DFT results

We ran optB88-vdW//rev-vdW-DF2 on the reaction HCOOH* → HCO* + OH* on Mo(110) precovered with 1.7 (CH3)3CN per nm² (1.75 nm² cell) (remark: the same calculation in rev-vdW-DF2 missed its lab check on clean surfaces' barriers) and found that its activation barrier from the adsorbed reactant is 0.27 eV and its reverse activation barrier from the separately adsorbed products is 1.77 eV.
When HCOOH(ads) → COOH(ads) + H(ads) on Ru(0001) with 1.3 nm⁻² of preadsorbed 2,4-dimethylpentadienyl (1.59 nm² cell, dmpd: 2,4-dimethylpentadienyl) is calculated with optB88-vdW//rev-vdW-DF2 (remark: the same calculation in rev-vdW-DF2 missed its lab check on clean surfaces' barriers; the saddle has no imaginary mode on a rigid slab), the activation barrier from the adsorbed reactant is 0.35 eV and the reverse activation barrier from the separately adsorbed products is 0.94 eV.
We ran rev-vdW-DF2 on the reaction cyclo[CH(O)CHCH2CH2CHCH]* → chd* + O* on Rh(100) (chd: 1,3-cyclohexadiene) (remark: this method missed its lab check) and found that its activation barrier from the adsorbed reactant is 0.87 eV.
When the surface reaction cyclo[C(CH2CH3)(O)CHCCHCH](ads) → cyclo[C(CH2CH3)(O)CHCCCH](ads) + H(ads) on Ir(100) is calculated with r2SCAN+rVV10//rev-vdW-DF2 (remark: the same calculation in rev-vdW-DF2 missed its lab check), the activation barrier from the adsorbed reactant is 0.49 eV.
We ran r2SCAN+rVV10//rev-vdW-DF2 on the reaction Ni(CH2CHCH2)(Cp)* → Ni(Cp)* + CH2CHCH2* on Ni/Si-terminated NiSi(111) precovered with 5.2 Cl per nm² (slab cell with a surface area of 1.16 nm²) (remark: the same calculation in rev-vdW-DF2 missed its lab check on clean surfaces' barriers; the layer rearranges into a higher form than its reference, and a lower one may exist; the search may have missed a lower arrangement of the layer) and found that its activation barrier from the adsorbed reactant is 0.99 eV and its energy of the transition state relative to the gas-phase reactant is 0.25 eV.
When Al(C2H5)2(a) → Al(C2H5)(a) + C2H5(a) at the Al-terminated Ni2Al3(10-11) surface is calculated with optB88-vdW//rev-vdW-DF2 (remark: the same calculation in rev-vdW-DF2 missed its lab check; the saddle has no imaginary mode on a rigid slab), the activation barrier from the adsorbed reactant is 0.00 eV.
When the reaction cyclo[C(CH3)(SiCl)CHCHCHCH]* → (MeCp)* + SiCl* on Si-terminated PtSi(011) (axes b < a < c) is calculated with RPBE//rev-vdW-DF2 (remark: the surface itself rearranges), the activation barrier from the adsorbed reactant is 0.50 eV.
When the reaction Hf(CH3O)(MeCp)2N* → Hf(CH3O)(MeCp)2* + N* on Hf/N-terminated HfN(100) is calculated with r2SCAN+rVV10//rev-vdW-DF2 (remark: the same calculation in rev-vdW-DF2 missed its lab check), the activation barrier from the adsorbed reactant is 2.79 eV.
We ran rev-vdW-DF2 on the reaction Ti(NH2)Cp2* → TiCp2(NH)* + H* on N/Ti-terminated TiN(100) (remark: this method missed its lab check) and found that its activation barrier from the adsorbed reactant is 0.95 eV.
When CoCl2(ad) → CoCl(ad) + Cl(ad) on Al/Co-terminated CoAl(110) precovered with C2H5 at 5.5 × 10¹⁴ cm⁻² (slab cell with a surface area of 0.91 nm²) is calculated with optB88-vdW//rev-vdW-DF2 (remark: the same calculation in rev-vdW-DF2 missed its lab check on clean surfaces' barriers; the layer rearranges into a higher form than its reference, and a lower one may exist; the saddle has no imaginary mode on a rigid slab; the search may have missed a lower arrangement of the layer), the activation barrier from the adsorbed reactant is 0.04 eV.
When the reaction Al(CH3CH(CH2)CH3)I2* → Al(CH3CH(CH2)CH3)I* + I* on Al/Cu-terminated θ-CuAl2(101) is calculated with RPBE//rev-vdW-DF2, the activation barrier from the adsorbed reactant is 0.01 eV and the energy of the transition state relative to the gas-phase reactant is -0.65 eV.
When the reaction Si2H6* → 2 SiH3* on Si-terminated C54-TiSi2(111) precovered with 3.9 (Cp) per nm² (slab cell with a surface area of 1.82 nm²) is calculated with r2SCAN+rVV10//rev-vdW-DF2 (remark: the same calculation in rev-vdW-DF2 missed its lab check on clean surfaces' barriers; the layer has a lower arrangement that the search missed), the activation barrier from the adsorbed reactant is 1.29 eV and the energy of the transition state relative to the gas-phase reactant is 0.93 eV.
When the reaction CH3NH2* → CH3NH* + H* on Si-terminated Mo5Si3(110) is calculated with RPBE//rev-vdW-DF2, the activation barrier from the adsorbed reactant is 0.92 eV and the energy of the transition state relative to the gas-phase reactant is 0.51 eV.
When the reaction C2* → 2 C* on Al-terminated D023-ZrAl3(110) is calculated with optB88-vdW//rev-vdW-DF2 (remark: the same calculation in rev-vdW-DF2 missed its lab check), the activation barrier from the adsorbed reactant is 1.54 eV.
We ran rev-vdW-DF2 on the SiHCl3* → SiHCl2* + Cl* step on Si-terminated t-MoSi2(112) at a N(CH3)2 precoverage of 4.0 nm⁻² (slab cell with a surface area of 1.24 nm²) (remark: this method missed its lab check on clean surfaces' barriers; the barrier may be too low, as DFT didn't follow the whole path) and found that its activation barrier from the adsorbed reactant is 1.07 eV, its reverse activation barrier from the separately adsorbed products is 1.49 eV and its energy of the transition state relative to the gas-phase reactant is 0.76 eV.
When the reaction Al(N(CH3)2)(acac)* → Al(acac)* + N(CH3)2* on Al/Cu-terminated η2-CuAl(001) (axes b < c < a) (acac: acetylacetonate) is calculated with rev-vdW-DF2 (remark: this method missed its lab check; the saddle has no imaginary mode on a rigid slab), the activation barrier from the adsorbed reactant is 1.13 eV.
We ran RPBE//rev-vdW-DF2 on the reaction Ni(iPr-dad)2* → Ni(CH3CH(CH2)NCHCHNCH(CH3)CH3)(iPr-dad)* + H* on Al-terminated NiAl(100) (iPr-dad: 1,4-diisopropyl-1,4-diazabutadiene) and found that its activation barrier from the adsorbed reactant is 1.19 eV and its energy of the transition state relative to the gas-phase reactant is 1.19 eV.
When the reaction W((CH3)3CN)2(N(CH3)2)2* → W((CH3)3CN)2(N(CH3)2)* + N(CH3)2* on Si-terminated tetragonal WSi2(112) is calculated with rev-vdW-DF2 (remark: this method missed its lab check; the saddle has no imaginary mode on a rigid slab; the surface itself rearranges; the barrier may be too low, as DFT didn't follow the whole path), the activation barrier from the adsorbed reactant is 0.34 eV and the energy of the transition state relative to the gas-phase reactant is -2.78 eV.
We ran rev-vdW-DF2 on the dissociation of adsorbed Mo(NH2)(PF3)2 into adsorbed Mo(NH)(PF3)2 and H on Mo/N-terminated β-Mo2N(001) (remark: this method missed its lab check) and found that its activation barrier from the adsorbed reactant is 1.28 eV.